DFT results

ordered MnBr0.5Cl1.5 [P21, #4] by r²SCAN+U => net spin moment 0.00 μB per atom
Hf2ZnSb2 [Immm] by r2SCAN => density 10.29 g/cm3, E_coh 4.21 eV per atom, density of states at the Fermi energy 0.287 per eV per atom